Simulation summary

Formula  Space group  System  Functional  Result  observed
BiCuSeO  P4/nmm  As substituting for Se, 1 in 8  DFT (PBEsol)  lattice constant a 3.895 Å; lattice constant c 8.940 Å; mean distance from the doped site to its 4 nearest neighbours 2.430 Å; change in volume per atom 0.385 %  -
lithium hexafluoromanganate(IV)  P42/mnm  -  DFT (PBEsol)  lattice constant a 4.570 Å; lattice constant c 8.780 Å  -
cubic zinc sulfide  -  -  DFT (PBE)  lattice constant a 5.448 Å  a = 5.4 Å (sphalerite)
Ti2Zr2HfN5  Cm  O on the N site (next to 1 Hf, 1 Ti and 4 Zr), 1/15 substitution  DFT (r2SCAN)  lattice constant a 10.46 Å; lattice constant b 3.152 Å; lattice constant c 7.719 Å; mean distance from the doped site to its 6 nearest neighbours 2.326 Å; change in volume per atom 0.090 %  -
molybdenum diphosphide  P63/mmc  Nb on the Mo site, 1/8 substitution  DFT (PBE)  lattice constant a 3.365 Å; lattice constant c 10.20 Å; mean distance from the doped site to its 6 nearest neighbours 2.467 Å; change in volume per atom 0.562 %  -
SnGeSi14  P-42m  Ga substituting for Si (site 5 of 5), 1 in 28  DFT (PBEsol)  lattice constant a 5.517 Å; lattice constant c 11.11 Å; change in volume per atom 0.521 %  -
Sc2InN3  P21/m  -  DFT (PBEsol)  lattice constant a 5.518 Å; lattice constant b 3.216 Å; lattice constant c 7.842 Å; density 5.888 g/cm³; mean distance to the nearest neighbour 2.222 Å; β of the conventional cell 90.50 °  -
CuBa2HgO4  P4/mmm  Au on the Cu site, 1/4 substitution  DFT-LDA  lattice constant a 3.861 Å; lattice constant c 9.399 Å; mean distance from the doped site to its 4 nearest neighbours 2.002 Å; change in volume per atom 2.915 %  -